First-principles data

DFT-r2SCAN predicts that a (10-10)-oriented Nb2YB6 surface (P6/mmm) (18.8 Å film) has a surface energy σ of 3.7 J/m2.

DFT-r2SCAN gives a (11-20)-oriented CrMgRbBr6 surface (P312) (13.3 Å film) a surface energy σ of 0.2 J/m2.

DFT-PBEsol gives a (110)-oriented Ni2P2O7 surface (C2/m) (14.9 Å film) (remark: not the ground state) a surface energy σ of 0.5 J/m2.

DFT-PBEsol gives a (001)-oriented NbTa2C3 surface (Cmcm) (6.7 Å film) a surface energy σ of 1.8 J/m2.

DFT-r2SCAN predicts that a (001)-oriented InSb surface (P42/mnm) (11.6 Å film) has a surface energy σ of 0.4 J/m2.

DFT-HSE06 predicts that a (0001)-oriented Ga4Ir2Sc surface (R-3m) (13.8 Å film) (remark: doubtful: it includes the strain energy of another functional's geometry) has a surface energy σ of 1.5 J/m2.

DFT (LDA) predicts that the (110) surface of AuBi (Fm-3m) (18.6 Å film) (remark: doubtful: it includes the strain energy of another functional's geometry) has a surface energy σ of 0.7 J/m2.

EAM (force field) gives a (110)-oriented face-centered cubic Ru surface (8.0 Å film) a surface energy σ of 2.9 J/m2.

MACE-MPA-0 (machine-learned potential) gives a (10-11)-oriented Cr6W7 surface (R-3m) (4.1 Å film) a surface energy σ of 3.0 J/m2.

DFT-PBEsol gives a (10-10)-oriented Os2B3 surface (P63/mmc) (10.1 Å film) a surface energy σ of 2.8 J/m2.

DFT-HSE06 gives a (010)-oriented ordered Cd0.75Zn0.25Se0.75Te0.25 surface (Cm) (4.3 Å film) a surface energy σ of 0.2 J/m2.

DFT-r2SCAN predicts that a (11-20)-oriented VCrTlI6 surface (P312) (14.2 Å film) (remark: doubtful: it includes the strain energy of another functional's geometry) has a surface energy σ of 0.2 J/m2.

DFT-PBEsol predicts that a (010)-oriented HgCd2S3 surface (Cmc21) (3.6 Å film) has a surface energy σ of 0.3 J/m2.

DFT-HSE06 predicts that a (10-10)-oriented Sn2Al3CoY3 surface (P-62m) (12.4 Å film) (remark: doubtful: it includes the strain energy of another functional's geometry) has a surface energy σ of 1.1 J/m2.

PET-MAD-S 1.6 (machine-learned potential) predicts that a (100)-oriented ordered In0.8Ga0.2As surface (I-4) (9.5 Å film) has a surface energy σ of 0.9 J/m2.

DFT-HSE06 gives a (101)-oriented ZnNb4Si surface (P4/mcc) (3.9 Å film) (remark: doubtful: it includes the strain energy of another functional's geometry) a surface energy σ of 2.2 J/m2.